Computed values

Q: What does ωB97M-V//r2SCAN+rVV10 give for tetrakis(tert-butoxo)hafnium adsorbed on β-Si$_{3}$N$_{4}$(0001) with 6.0 × 10¹⁴ cm⁻² OH and 6.0 × 10¹⁴ cm⁻² NH (1.50 nm² periodic slab model) (remark: not checked against measurements; the slab has a lower form)?
A: The energy change on adsorption of the intact molecule (negative if bound) is -1.19 eV.

Q: What does r2SCAN+rVV10 give for tetrakis(tert-butoxo)hafnium adsorbed on a full inhibitor layer of butylphosphonic acid (bound by BuPO3H2 + OH* → PC4H10O3* + H2O; 3.4 per nm²), less one molecule per cell, on amorphous SiO$_{2}$ with 4.1 OH per 100 Å² of surface (1.45 nm² periodic slab model) (remark: not checked against measurements; one patch of a glass that a learned potential made; the slab has a lower form)?
A: The energy change on adsorption of the intact molecule (negative if bound) is -1.21 eV.

Q: What does r2SCAN+rVV10 give for tetrakis(dimethylamido)hafnium adsorbed on a full inhibitor layer of chlorotrimethylsilane (bound by SiMe3Cl → SiC3H9* + Cl*; 2.0 per nm²) on W (110), bare (1.48 nm² periodic slab model) (remark: not checked against measurements; the inhibitors move aside, over an unknown barrier)?
A: The energy change on adsorption of the intact molecule (negative if bound) is -0.95 eV.

Q: What does rev-vdW-DF2//r2SCAN+rVV10 give for TaCl5 adsorbed on a full inhibitor layer of (dimethylamino)trimethylsilane (bound by SiMe3(NMe2) → SiC5H14N* + ½ H2; 2.0 per nm²) on Mo (110), bare (1.54 nm² periodic slab model) (remark: not checked against measurements)?
A: The energy change on adsorption of the intact molecule (negative if bound) is -0.80 eV.

Task: estimate the rev-vdW-DF2//r2SCAN+rVV10 result for Mo(CO)6 adsorbed on a full inhibitor layer of 1,2,4-triazole (bound by triazole + OH* → C2H2N3* + H2O; 2.7 per nm²) on amorphous Al2O3 with 7.2 OH per nm² (1.11 nm² cell) (remark: not checked against measurements; one patch of a glass that a learned potential made; the slab has a lower form).
Answer: energy change on adsorption of the intact molecule (negative if bound) -0.64 eV

Q: What does optB88-vdW//r2SCAN+rVV10 give for HfCl4 adsorbed on a full inhibitor layer of aniline (bound by aniline + OH* → C6H6N* + H2O; 4.2 per nm²), less one molecule per cell, on amorphous HfO$_{2}$ with 6.7 OH per 100 Å² of surface (1.19 nm² periodic slab model) (remark: not checked against measurements; it binds more strongly between the inhibitors; one patch of a glass that a learned potential made)?
A: The energy change on adsorption of the intact molecule (negative if bound) is -0.84 eV.

Q: What does optB88-vdW//r2SCAN+rVV10 give for RuO4 adsorbed on a full inhibitor layer of 2,2,6,6-tetramethyl-3,5-heptanedione (enol) (bound by Hthd → C11H19O2* + ½ H2; 1.3 per nm²) on bare Cu(111) (1.48 nm² cell) (remark: not checked against measurements; the inhibitors move aside, over an unknown barrier)?
A: The energy change on adsorption of the intact molecule (negative if bound) is -3.22 eV.

Q: What does ωB97M-V//r2SCAN+rVV10 give for MoO2Cl2 adsorbed on a full inhibitor layer of trimethoxy(propyl)silane (bound by Si(nPr)(OMe)3 + H* → SiC5H13O2* + CH4O; 2.0 per nm²), less one molecule per cell, on amorphous TiO$_{2}$ with 4.1 OH per 100 Å² of surface (1.46 nm² periodic slab model) (remark: not checked against measurements; one patch of a glass that a learned potential made)?
A: The energy change on adsorption of the intact molecule (negative if bound) is -1.30 eV.